compound; system; functional; remark; ΔE_diss(0 K) [eV]
gas-phase dissociation SH(OiPr)⁻ → S(OiPr)⁻ + H; -; ωB97M-V//ωB97X-D3(BJ); not checked against measurements; 1.83
removal of one neutral chlorine atom from gaseous GaCl(NH₂)₂⁻ to leave Ga(NH₂)₂⁻; -; ωB97M-V//ωB97X-D3(BJ); not checked against measurements; 3.51
the gas-phase dissociation SnH3(NEt2)⁺ → SnH2(NEt2)⁺ + H; -; ωB97M-V//ωB97X-D3(BJ); not checked against measurements; 2.22
breakup of the loosely bound anionic complex HOF⁻ into free F⁻ and neutral OH in vacuum; -; ωB97M-V//ωB97X-D3(BJ); not checked against measurements; 1.46
gas-phase unimolecular decomposition of the PCl₂ cation to PCl + Cl⁺; -; ωB97M-V//ωB97X-D3(BJ); not checked against measurements; 7.89
OAc⁻ loss from SiF₃(OAc)⁻ to form SiF₃ in the gas phase; -; ωB97M-V//ωB97X-D3(BJ); not checked against measurements; 2.60
gas-phase dissociation GeMe2F2⁻ → GeMeF2⁻ + CH3; -; ωB97M-V//ωB97X-D3(BJ); "not checked against measurements; the ion is at best metastable; a dipole-bound anion wouldn't show in this basis"; 0.75
gas-phase dissociation In(allyl)2⁻ → In(allyl) + allyl⁻; -; ωB97M-V//ωB97X-D3(BJ); "not checked against measurements; a structure keeps a stray imaginary mode"; 1.67
gas-phase unimolecular decomposition of the C₆F₁₄ cation to CF₃CFCF₂CF₂CF₂CF₃ + F⁺; parent molecule: perfluorohexane; ωB97M-V//ωB97X-D3(BJ); not checked against measurements; 10.65
NH₂⁻ loss from MgI(NH₂)⁻ to form MgI in the gas phase; -; ωB97M-V//ωB97X-D3(BJ); not checked against measurements; 3.57
gas-phase dissociation ScCp2⁺ → ScCp + Cp⁺; -; ωB97M-V//ωB97X-D3(BJ); not checked against measurements; 7.69
the gas-phase dissociation Al(NCO)3⁻ → Al(NCO)2 + NCO⁻; -; ωB97M-V//ωB97X-D3(BJ); not checked against measurements; 3.22
gas-phase dissociation SnMe3(NHMe)⁺ → SnMe2(NHMe)⁺ + CH3; -; ωB97M-V//ωB97X-D3(BJ); not checked against measurements; 1.47
gas-phase dissociation HfMeF2⁻ → HfMeF + F⁻; -; ωB97M-V//ωB97X-D3(BJ); "not checked against measurements; the spin-orbit correction may lower a closed shell slightly too much"; 4.31
breakup of the free negative ion AlH₃⁻ into AlH₂ and H⁻ fragments; -; ωB97M-V//ωB97X-D3(BJ); not checked against measurements; 3.13
gas-phase dissociation Ni(OMe)2⁺ → Ni(OMe)⁺ + OCH3; -; ωB97M-V//ωB97X-D3(BJ); "not checked against measurements; a ground state's spin is unsure"; 2.26
the gas-phase dissociation CHF=CF⁻ → C2F2⁻ + H; parent molecule: 1,2-difluorovinyl radical; ωB97M-V//ωB97X-D3(BJ); not checked against measurements; 4.20
the gas-phase dissociation SFCl⁺ → SCl + F⁺; -; ωB97M-V//ωB97X-D3(BJ); not checked against measurements; 11.37
the gas-phase dissociation IrCp(OH2)⁺ → Ir(OH2)⁺ + Cp; -; ωB97M-V//ωB97X-D3(BJ); "not checked against measurements; includes a large, rough spin-orbit shift"; 4.83
the gas-phase dissociation CF2I2⁻ → CFI2⁻ + F; -; ωB97M-V//ωB97X-D3(BJ); not checked against measurements; 3.98
gas-phase dissociation SnCl4(thf)⁺ (in loosely held pieces) → SnCl4⁺ + THF; thf: tetrahydrofuran; ωB97M-V//ωB97X-D3(BJ); not checked against measurements; 2.39
gas-phase dissociation Mo(MeCp)(CO)2(NO)⁺ → Mo(MeCp)(CO)2⁺ + NO; -; ωB97M-V//ωB97X-D3(BJ); "not checked against measurements; far from the other functionals; the double hybrid and the other functionals disagree; a ground state's spin is unsure"; 2.48
gas-phase dissociation SiH3(NEt2)⁺ → SiH3⁺ + NEt2; -; ωB97M-V//ωB97X-D3(BJ); not checked against measurements; 3.90
the gas-phase dissociation ZnEt(SMe)⁻ → Zn(SMe) + C2H5⁻; -; ωB97M-V//ωB97X-D3(BJ); not checked against measurements; 3.09